Calculated properties

tetragonal ordered W0.75Mo0.25O3 (P4/mmm, #123) (-3% strain along [001], no Poisson relaxation) was studied in DFT-PBEsol, where its avg. NN distance rNN equals 1.872 Å, its shortest O nearest-neighbour distance equals 1.845 Å and its longest O–neighbour distance in the first coordination sphere equals 1.907 Å.
trigonal ordered Cd0.25Zn0.75S (P3m1, #156) (under biaxial strain of +2% in the (0001) plane, other dimensions fixed) was studied in DFT-PBEsol, where its avg. NN distance rNN equals 2.362 Å, its shortest Cd nearest-neighbour distance equals 2.487 Å and its longest Cd–neighbour distance in the first coordination sphere equals 2.529 Å.
Within DFT-r2SCAN, cubic CsGeCl3 (Pm-3m, #221) (in the CsGeBr3 lattice) is found to have an avg. NN distance rNN of 2.995 Å and an average nearest-neighbor distance at the 2-coordinate Cl site of 2.766 Å.
Within DFT-PBEsol, KCdSb (P4/nmm) (-3% biaxial strain in the (001) plane, other dimensions held) is found to have an avg. NN distance rNN of 3.093 Å, a shortest Sb nearest-neighbour distance of 2.917 Å and a longest Sb–neighbour distance in the first coordination sphere of 2.917 Å.
Within DFT-PBE, cubic Pb3SiGe4 (P-43m, #215) (in the Sn3SiGe4 lattice) is found to have an avg. NN distance rNN of 2.529 Å and an average nearest-neighbor distance at the 4-coordinate Pb site of 2.692 Å.
tetragonal Cu2Zn (I4/mmm, #139) (in the Ag2Zn lattice) was studied in DFT-PBE (remark: doubtful), where its avg. NN distance rNN equals 2.793 Å.
Within DFT (LDA), tetragonal InS (I4/mcm, #140) (-2.25% strain along [110], no Poisson relaxation) is found to have an avg. NN distance rNN of 2.650 Å, a shortest S nearest-neighbour distance of 2.471 Å and a longest S–neighbour distance in the first coordination sphere of 2.475 Å.
Within DFT-PBE, orthorhombic ordered Ta5Ge1.5Si1.5 (Fmm2, #42) (+2.4% strain along [100], no Poisson relaxation) is found to have an avg. NN distance rNN of 2.634 Å, a shortest Ge nearest-neighbour distance of 2.508 Å and a longest Ge–neighbour distance in the first coordination sphere of 2.735 Å.
Within rev-vdW-DF2, SnSeTe (P3m1) (on the lattice of PtSeTe) is found to have an avg. NN distance rNN of 2.760 Å and an average nearest-neighbor distance at the 6-coordinate Sn site of 2.780 Å.
A sheet of Ge2PbC3 (+4.8% biaxial strain in its plane) was studied in DFT-PBEsol, where its avg. NN distance rNN equals 1.985 Å, its thickness t measured between outermost atomic centres equals 7.488 Å, its shortest C nearest-neighbour distance equals 1.854 Å and its longest C–neighbour distance in the first coordination sphere equals 1.994 Å.
Within DFT-PBEsol, Cd5S2Se2Te (I-4m2) (-4.5% uniaxial strain along [001], other dimensions held) is found to have an avg. NN distance rNN of 2.565 Å, a shortest Se nearest-neighbour distance of 2.596 Å and a longest Se–neighbour distance in the first coordination sphere of 2.598 Å.
Within DFT-PBEsol, orthorhombic ordered Ti0.5Hf0.5 (Pmm2, #25) (+2% strain along [100], no Poisson relaxation) is found to have an avg. NN distance rNN of 2.809 Å, a shortest Hf nearest-neighbour distance of 2.743 Å and a longest Hf–neighbour distance in the first coordination sphere of 3.216 Å.
Within DFT-PBEsol, a 2D form of ordered SnCdPI0.5Br0.5 is found to have an avg. NN distance rNN of 2.725 Å, a thickness t measured between outermost atomic centres of 9.163 Å, an a-axis length of 4.089 Å, a unit-cell edge length b of 4.504 Å and an average nearest-neighbor distance at the 3-coordinate Cd site of 2.615 Å.
Within DFT-PBEsol, a sheet of HfSSe (on the lattice of PtSSe) is found to have an avg. NN distance rNN of 2.566 Å, a thickness t measured between outermost atomic centres of 3.055 Å and an average nearest-neighbor distance at the 6-coordinate Hf site of 2.588 Å.
Within DFT-r2SCAN, Hf3ZrTi2N6 (P-1) (+1.6% biaxial strain in the (001) plane, other dimensions held) is found to have an avg. NN distance rNN of 2.221 Å, a shortest N nearest-neighbour distance of 2.193 Å and a longest N–neighbour distance in the first coordination sphere of 2.291 Å.
Within DFT-PBEsol, tetragonal W3Nb2 (I4/mmm, #139) (in the W3Mo2 lattice) is found to have an avg. NN distance rNN of 2.715 Å and an average nearest-neighbor distance at the 8-coordinate Nb site of 2.741 Å.